[PBEsol ΔSCF on r²SCAN+rVV10 geometries] SiO2(101) (α-cristobalite, single SiOH: 4.9 nm⁻²), C atom (in C8H24N4O3Ta; bonded to 3 H and N; one of 7 alike) of the adsorbed product of the step O-Ta(NMe2)4* + O3 → O-Ta(NMe2)3(NMeCH2-OOOH)* (earlier: Ta(NMe2)5 binds at O-H and loses NMe2 as HNMe2), adsorption density 0.61 nm⁻² (remark: not checked against measurements; the product may have lower forms): core-level C 1s binding-energy shift (relative to C bonded to 3 H and N in gaseous Ta(NMe2)5) = 0.37 eV
[r²SCAN on HSE06 geometries] β-trisilicon tetranitride, Mg_Si-Al_Si, charge 0, spin 1/2, about C1 symmetry, nucleus: N with 3 Si at 1.72 to 1.73 Å, 2.74 Å from the atom with the most spin (remark: in a test radical the isotropic part was over 25% off the all-electron value): isotropic ¹⁴N hyperfine coupling a = 1.74 MHz, axial ¹⁴N hyperfine coupling b (A∥ = a + 2b) = 2.14 MHz
[BEEF-vdW on rev-vdW-DF2 geometries] bare Ni(111), ordered monolayer of the thiol C6H6S (R-SH → RS* + ½ H2, R = phenyl), 3.21 molecules per nm², 1 per cell (remark: not checked against measurements): work function of the uncoated surface = 5.28 eV
[RPBE ΔSCF on r²SCAN+rVV10 geometries] adsorbate-free Rh (111) facet, O atom (in Cl2OW; bonded to W, and to Rh of the surface) of reacted WOCl4 (split into Cl2OW (on Rh) and 2 × Cl (on Rh)), adsorption density 1.01 nm⁻² (remark: its lab check passed, but had no case like this; other products may be lower): core-level O 1s binding energy (from the Fermi level, calibrated to one measured line) = 530.33 eV
[r²SCAN] amorphous indium gallium zinc oxide with an atomic ratio of In:Ga:Zn = 1:4:1, O atom (neighbours Ga at 1.83 Å (which has 4 O), Ga at 1.86 Å (3 O), Ga at 1.89 Å (4 O); 4.01 Å from the defect) at an O vacancy holding one H (charge 0; as H on metal; the missing O was bonded to 1 In, 1 Ga and 1 Zn; nearest metals Zn at 2.3 Å, Ga at 2.4 Å, In at 2.6 Å, Ga at 2.9 Å and Zn at 3.1 Å) (remark: not checked against measurements; a learned potential made the glass; this form is never the stable one in HSE06): isotropic ¹⁷O hyperfine coupling = -61.1 MHz, principal ¹⁷O hyperfine value (smallest in size) = -47.6 MHz, principal ¹⁷O hyperfine value (middle in size) = -47.9 MHz, principal ¹⁷O hyperfine value (largest in size) = -88.0 MHz
[HSE06] w-aluminium nitride, point defect Pt_Al, charge 0, spin 3/2, about C3v symmetry, nucleus: N with 3 Al at 1.87 to 1.88 Å and 1 Pt at 2.09 Å, 2.09 Å from the atom with the most spin, mean of 3 alike: net p spin on the atom (in its PAW sphere) = 0.186 electrons
[r²SCAN] one additional F atom incorporated in an amorphous Cu50Ta50 matrix, ensemble average over cells, no zero-point contribution (remark: not checked against measurements; for H in metallic glasses such barriers are mostly above the measured ones; a learned potential made the glass): activation energy of permeation (per atom, from F2 gas) = -1.06 eV, activation energy of diffusion = 1.52 eV
[RPBE] Ta monomer on Re(0001) (remark: the same calculation in r2SCAN+rVV10 missed its lab check on barriers): hopping diffusion barrier in the easiest direction = 0.234 eV